With PBEsol on HSE06 geometries, we obtain for an interstitial Nb atom (Nbᵢ) in diamond cubic Si in Fd3̄m (charge 0, spin 1/2, about C3v symmetry, nucleus: Nb with 10 Si at 2.45 to 2.81 Å, part of the defect and with the most spin) (remark: transition-metal guests' couplings missed their lab check; sensitive to the k-mesh; the orbital term is left out, and may be large) an axial ⁹³Nb hyperfine coupling b (A∥ = a + 2b) of 16.9 MHz.